Simulation summary

The band of the O-H stretch of OH bonded to Ru (one mode per cell) at the reacting site after the step O-Ru(C5H5)(CO)2* + H2O → O-Ru(OH)(CO)2* + CpH (earlier: RuCpEt(CO)2 binds at O-H and loses Et as C2H6) on α-cristobalite SiO2(101) with a single-silanol density of 4.9 nm⁻² (A_cell = 1.6 nm²) was studied in r²SCAN+rVV10 (remark: not checked against measurements; the product may have lower forms), where its integrated IR absorption intensity per cell, polarised along the surface normal equals 25 km/mol.